Calculated properties

1. gaseous SeHMe, name: hydrido(methyl)selenium: PBE0-D3(BJ)//ωB97X-D3(BJ) (remark: not checked against measurements) adiabatic ionization energy 8.85 eV
2. gaseous CH3C(CH2)CHCH: ωB97M-V//ωB97X-D3(BJ) (remark: not checked against measurements) adiabatic IP (cation undergoes rearrangement) 6.72 eV
3. gaseous AsH2(NEtMe), name: (ethylmethylamino)arsine: PBE0-D3(BJ)//ωB97X-D3(BJ) (remark: not checked against measurements; the ion is at best metastable) adiabatic ionization energy 7.49 eV, adiabatic electron affinity (EA_a) -0.56 eV, E(neutral) − E(anion) at the anion's equilibrium geometry 0.82 eV
4. gaseous SeHEt, name: ethylhydridoselenium: r2SCAN-D4//ωB97X-D3(BJ) (remark: not checked against measurements) adiabatic ionization energy 8.67 eV